First-principles data

bare Co(0001), O atom (in ClMoO2; bonded to Mo, and to 2 Co of the surface) of the adsorbed product of the step MoO2Cl2 → MoO2Cl* + Cl*, coverage 1.19 per nm² by r²SCAN+rVV10 (remark: the product may have lower forms) -> d_O-Mo 1.84 Å, shortest O–Co bond length to the surface 2.05 Å, d_max(O–Co_surf) 2.10 Å, perpendicular height above the outermost heavy atom of the adsorbate-free substrate 1.7 Å